compound, case, method, remark, "Cu 2p3/2 binding energy (referenced to the Fermi level, calibrated to one measured line) [eV]", copper 2p3/2 core-electron binding energy shift (ΔCEBE) from the same level in the substrate [eV]
uncovered (111) face of copper, "surface Cu atom (bonded to H and 9 Cu, and to Al of the adsorbate; 0.1 Å above the adsorbate-free surface's top heavy atom; one of 2 alike) beside reacted AlH3(NEtMe2) (split into C4H13AlN (on Cu) and H (on Cu)), at a coverage of 1.14/nm²", RPBE ΔSCF on r²SCAN+rVV10 geometries, "its lab check passed, but had no case like this; other products may be lower", 933.17, 0.36